the first transition state in the aqueous cleavage of the Ge-O bond of GeH3-OH by H2O2 (keeping its O-O bond) (3 further explicit waters, etchant at 1 mol/L, associative path; at this point: Ge-O forms and 4 H transfers) was studied in ωB97M-V/SMD//B3LYP-D4, where its bond order (Wiberg) of the Ge–O linkage to the departing fragment equals 0.48, its IAO net charge q(Ge) of the central atom equals 0.79 e, its intrinsic atomic orbital (IAO) charge of the departing oxygen equals -0.89 e and its WBI of the forming Ge–O bond equals 0.38.
the second intermediate in the aqueous cleavage of the Ge-O bond of GeF3-OGe(OH)3 (a cluster model of GeO2) by H2O2 (keeping its O-O bond) (3 further explicit waters, etchant at 1 mol/L, associative path; at this point: adduct) was studied in ωB97M-V/SMD//B3LYP-D4, where its bond order (Wiberg) of the Ge–O linkage to the departing fragment equals 0.73, its IAO net charge q(Ge) of the central atom equals 1.87 e and its intrinsic atomic orbital (IAO) charge of the departing oxygen equals -0.94 e.
the second intermediate state on the reaction path for Ge–O bond rupture by HF in water-solvated Ge(OGeH3)(OH)2-OGeH3 (cluster model for GeO2) (3 further explicit waters, etchant at 1 mol/L, associative path; at this point: adduct) was studied in ωB97M-V/SMD//B3LYP-D4, where its bond order (Wiberg) of the Ge–O linkage to the departing fragment equals 0.45, its IAO net charge q(Ge) of the central atom equals 1.76 e, its intrinsic atomic orbital (IAO) charge of the departing oxygen equals -0.79 e and its Ge-F WBO (newly formed bond) equals 0.48.
the first transition state in the aqueous cleavage of the Ge-O bond of Ge(OH)3-OGe(OH)3 (a cluster model of GeO2) by NH2OH (by its O) (3 further explicit waters, etchant at 1 mol/L, associative path; at this point: Ge-O forms) was studied in ωB97M-V/SMD//B3LYP-D4, where its bond order (Wiberg) of the Ge–O linkage to the departing fragment equals 0.75, its IAO net charge q(Ge) of the central atom equals 1.77 e, its intrinsic atomic orbital (IAO) charge of the departing oxygen equals -0.94 e and its WBI of the forming Ge–O bond equals 0.08.
the first transition state in the aqueous cleavage of the Ge-O bond of GeCl(OH)2-OGeH3 (a cluster model of GeO2) by acid hydrolysis with H3O⁺ (3 further explicit waters, etchant at 1 mol/L, associative path; at this point: Ge-O forms and H transfer) was studied in ωB97M-V/SMD//B3LYP-D4, where its bond order (Wiberg) of the Ge–O linkage to the departing fragment equals 0.61, its IAO net charge q(Ge) of the central atom equals 1.58 e, its intrinsic atomic orbital (IAO) charge of the departing oxygen equals -0.84 e and its WBI of the forming Ge–O bond equals 0.26.
the first transition state in the aqueous cleavage of the Ge-O bond of Ge(OH)3-OSiH3 (a cluster model of SiGe's oxide) by HF2⁻ with NH4⁺ (3 further explicit waters, etchant at 1 mol/L, its parts already together, associative path; at this point: Ge-F forms) was studied in ωB97M-V/SMD//B3LYP-D4, where its bond order (Wiberg) of the Ge–O linkage to the departing fragment equals 0.67, its IAO net charge q(Ge) of the central atom equals 1.76 e, its intrinsic atomic orbital (IAO) charge of the departing oxygen equals -0.98 e and its WBI of the forming Ge–F bond equals 0.14.
Within ωB97M-V/SMD//B3LYP-D4, the first intermediate in the aqueous cleavage of the Ge-O bond of GeF3-OSiH3 (a cluster model of SiGe's oxide) by HF with H3O⁺ (3 further explicit waters, etchant at 1 mol/L, its parts already together, associative path; at this point: adduct) is found to have a bond order (Wiberg) of the Ge–O linkage to the departing fragment of 0.69, an IAO net charge q(Ge) of the central atom of 1.93 e and an intrinsic atomic orbital (IAO) charge of the departing oxygen of -0.95 e.
the 1st intermediate of Ge-O cleavage by aq. HF2⁻ (Ge(OH)F2-OGe(OH)3, cluster model for GeO2) (3 further explicit waters, etchant at 1 mol/L, associative path; at this point: adduct) was studied in ωB97M-V/SMD//B3LYP-D4, where its bond order (Wiberg) of the Ge–O linkage to the departing fragment equals 0.69, its IAO net charge q(Ge) of the central atom equals 1.86 e and its intrinsic atomic orbital (IAO) charge of the departing oxygen equals -0.92 e.